When Sc3VRu4 [P4/mmm] is calculated with r2SCAN, the mean atoms-in-molecules (AIM) charge on Sc is 1.48 e, the mean atoms-in-molecules (AIM) charge on V is 1.14 e and the mean atoms-in-molecules (AIM) charge on Ru is -1.39 e.
When Ba<sub>3</sub>Co<sub>4</sub>Si<sub>16</sub> [I4/mmm] is calculated with r2SCAN, the mean atoms-in-molecules (AIM) charge on Ba is 1.18 e, the mean atoms-in-molecules (AIM) charge on Co is -0.90 e and the mean atoms-in-molecules (AIM) charge on Si is 0.01 e.
We ran r2SCAN on Au2Ga2Se3S [C2] and found that its mean atoms-in-molecules (AIM) charge on Au is 0.08 e, its mean atoms-in-molecules (AIM) charge on Ga is 1.11 e, its mean atoms-in-molecules (AIM) charge on Se is -0.57 e and its mean atoms-in-molecules (AIM) charge on S is -0.69 e.
We ran r2SCAN on SrAg8Zn4 [I4/mmm] and found that its mean atoms-in-molecules (AIM) charge on Sr is 1.41 e, its mean atoms-in-molecules (AIM) charge on Ag is -0.25 e and its mean atoms-in-molecules (AIM) charge on Zn is 0.14 e.
We ran r2SCAN on Ca<sub>10</sub>O<sub>24</sub>P<sub>6</sub>S [P-3] and found that its mean atoms-in-molecules (AIM) charge on Ca is 1.65 e, its mean atoms-in-molecules (AIM) charge on P is 3.87 e, its mean atoms-in-molecules (AIM) charge on O is -1.59 e and its mean atoms-in-molecules (AIM) charge on S is -1.50 e.
We ran r2SCAN on C<sub>2</sub>GaPTi<sub>4</sub> [P-6m2] and found that its mean atoms-in-molecules (AIM) charge on Ti is 1.58 e, its mean atoms-in-molecules (AIM) charge on Ga is -0.96 e, its mean atoms-in-molecules (AIM) charge on C is -2.02 e and its mean atoms-in-molecules (AIM) charge on P is -1.31 e.
We ran r2SCAN+rVV10 on C<sub>15</sub>H<sub>14</sub>BrNO [P-1] and found that its mean atoms-in-molecules (AIM) charge on C is 0.10 e, its mean atoms-in-molecules (AIM) charge on H is 0.06 e, its mean atoms-in-molecules (AIM) charge on O is -1.13 e, its mean atoms-in-molecules (AIM) charge on N is -1.13 e and its mean atoms-in-molecules (AIM) charge on Br is -0.10 e.
We ran r2SCAN on CuAu4Zn5 [P4/mmm] and found that its mean atoms-in-molecules (AIM) charge on Cu is -0.08 e, its mean atoms-in-molecules (AIM) charge on Au is -0.64 e and its mean atoms-in-molecules (AIM) charge on Zn is 0.53 e.
We ran r2SCAN on Cu<sub>2</sub>Ni<sub>2</sub>Zn<sub>7</sub> [Imm2] and found that its mean atoms-in-molecules (AIM) charge on Ni is -0.40 e, its mean atoms-in-molecules (AIM) charge on Cu is -0.19 e and its mean atoms-in-molecules (AIM) charge on Zn is 0.17 e.
We ran r2SCAN+rVV10 on NaAgCl5 [C2/c] and found that its mean atoms-in-molecules (AIM) charge on Na is 0.88 e, its mean atoms-in-molecules (AIM) charge on Ag is 0.82 e and its mean atoms-in-molecules (AIM) charge on Cl is -0.34 e.
When Y4Pd3 [R-3m] is calculated with r2SCAN, the mean atoms-in-molecules (AIM) charge on Y is 1.55 e and the mean atoms-in-molecules (AIM) charge on Pd is -2.07 e.
When BrClZn [Cmc2<sub>1</sub>] is calculated with r2SCAN+rVV10, the mean atoms-in-molecules (AIM) charge on Zn is 1.11 e, the mean atoms-in-molecules (AIM) charge on Br is -0.50 e and the mean atoms-in-molecules (AIM) charge on Cl is -0.60 e.
We ran r2SCAN on Fe<sub>2</sub>La<sub>4</sub>Sn<sub>5</sub> [P-1] and found that its mean atoms-in-molecules (AIM) charge on La is 1.36 e, its mean atoms-in-molecules (AIM) charge on Fe is -0.18 e and its mean atoms-in-molecules (AIM) charge on Sn is -1.01 e.
When Ag<sub>4</sub>F<sub>10</sub>Hf [I4/m] is calculated with r2SCAN, the mean atoms-in-molecules (AIM) charge on Ag is 1.09 e, the mean atoms-in-molecules (AIM) charge on Hf is 2.94 e and the mean atoms-in-molecules (AIM) charge on F is -0.73 e.
We ran r2SCAN+rVV10 on GeTe<sub>4</sub>Tl<sub>2</sub>Zn [I-42m] and found that its mean atoms-in-molecules (AIM) charge on Tl is 0.48 e, its mean atoms-in-molecules (AIM) charge on Zn is 0.59 e, its mean atoms-in-molecules (AIM) charge on Ge is 0.45 e and its mean atoms-in-molecules (AIM) charge on Te is -0.50 e.
When GeTe<sub>3</sub> [Pmm2] is calculated with r2SCAN+rVV10, the mean atoms-in-molecules (AIM) charge on Ge is 0.38 e and the mean atoms-in-molecules (AIM) charge on Te is -0.13 e.
When Ge<sub>2</sub>Hf<sub>5</sub>Si<sub>2</sub> [Cmce] is calculated with r2SCAN, the mean atoms-in-molecules (AIM) charge on Hf is 1.37 e, the mean atoms-in-molecules (AIM) charge on Ge is -1.71 e and the mean atoms-in-molecules (AIM) charge on Si is -1.71 e.
We ran r2SCAN on SSe<sub>3</sub>Zn<sub>4</sub> [P-43m] and found that its mean atoms-in-molecules (AIM) charge on Zn is 0.87 e, its mean atoms-in-molecules (AIM) charge on Se is -0.84 e and its mean atoms-in-molecules (AIM) charge on S is -0.96 e.
We ran r2SCAN on Ga4 Nd1 Ni1 [Cmcm] and found that its mean atoms-in-molecules (AIM) charge on Nd is 1.41 e, its mean atoms-in-molecules (AIM) charge on Ni is -0.71 e and its mean atoms-in-molecules (AIM) charge on Ga is -0.17 e.
When H<sub>2</sub>PtRb<sub>2</sub> [R-3m] is calculated with r2SCAN+rVV10, the mean atoms-in-molecules (AIM) charge on Rb is 0.77 e, the mean atoms-in-molecules (AIM) charge on Pt is -0.74 e and the mean atoms-in-molecules (AIM) charge on H is -0.40 e.
When Ca2NiRhO6 [P21/c] is calculated with r2SCAN+U, the mean atoms-in-molecules (AIM) charge on Ca is 1.61 e, the mean atoms-in-molecules (AIM) charge on Ni is 1.40 e, the mean atoms-in-molecules (AIM) charge on Rh is 1.93 e and the mean atoms-in-molecules (AIM) charge on O is -1.09 e.
When Cd<sub>2</sub>CuF<sub>6</sub> [P4<sub>2</sub>/mnm] is calculated with r2SCAN+U, the mean atoms-in-molecules (AIM) charge on Cu is 1.48 e, the mean atoms-in-molecules (AIM) charge on Cd is 1.52 e and the mean atoms-in-molecules (AIM) charge on F is -0.75 e.
We ran r2SCAN on In<sub>2</sub>MgSr [P4/mmm] and found that its mean atoms-in-molecules (AIM) charge on Sr is 1.27 e, its mean atoms-in-molecules (AIM) charge on Mg is 1.43 e and its mean atoms-in-molecules (AIM) charge on In is -1.35 e.
When Cs4ZnH6 [Cm] is calculated with r2SCAN+rVV10, the mean atoms-in-molecules (AIM) charge on Cs is 0.77 e, the mean atoms-in-molecules (AIM) charge on Zn is 0.60 e and the mean atoms-in-molecules (AIM) charge on H is -0.62 e.
We ran r2SCAN on Ga<sub>2</sub>La<sub>4</sub>N [I4/mmm] and found that its mean atoms-in-molecules (AIM) charge on La is 1.35 e, its mean atoms-in-molecules (AIM) charge on Ga is -1.79 e and its mean atoms-in-molecules (AIM) charge on N is -1.82 e.
When AgVS2 [P63/mmc] is calculated with r2SCAN, the mean atoms-in-molecules (AIM) charge on Ag is 0.30 e, the mean atoms-in-molecules (AIM) charge on V is 1.44 e and the mean atoms-in-molecules (AIM) charge on S is -0.87 e.
When Ga<sub>2</sub>MgS<sub>4</sub> [I-4] is calculated with r2SCAN, the mean atoms-in-molecules (AIM) charge on Mg is 1.68 e, the mean atoms-in-molecules (AIM) charge on Ga is 1.32 e and the mean atoms-in-molecules (AIM) charge on S is -1.08 e.
When La2RhSn6 [Amm2] is calculated with r2SCAN, the mean atoms-in-molecules (AIM) charge on La is 1.46 e, the mean atoms-in-molecules (AIM) charge on Rh is -1.13 e and the mean atoms-in-molecules (AIM) charge on Sn is -0.30 e.
When C<sub>4</sub>H<sub>15</sub>NO<sub>12</sub>Si<sub>5</sub> [P2<sub>1</sub>] is calculated with r2SCAN+rVV10, the mean atoms-in-molecules (AIM) charge on N is -1.06 e, the mean atoms-in-molecules (AIM) charge on H is 0.20 e, the mean atoms-in-molecules (AIM) charge on Si is 3.35 e, the mean atoms-in-molecules (AIM) charge on C is 0.24 e and the mean atoms-in-molecules (AIM) charge on O is -1.64 e.
When Sr3In2Al2 [Immm] is calculated with r2SCAN, the mean atoms-in-molecules (AIM) charge on Sr is 1.34 e, the mean atoms-in-molecules (AIM) charge on In is -1.69 e and the mean atoms-in-molecules (AIM) charge on Al is -0.32 e.
When Cr<sub>2</sub>GeS<sub>4</sub> [Fd-3m] is calculated with r2SCAN, the mean atoms-in-molecules (AIM) charge on Cr is 1.37 e, the mean atoms-in-molecules (AIM) charge on Ge is 0.95 e and the mean atoms-in-molecules (AIM) charge on S is -0.92 e.
When RhPaTe2 [P21/m] is calculated with r2SCAN+rVV10, the mean atoms-in-molecules (AIM) charge on Rh is -0.72 e, the mean atoms-in-molecules (AIM) charge on Pa is 1.76 e and the mean atoms-in-molecules (AIM) charge on Te is -0.52 e.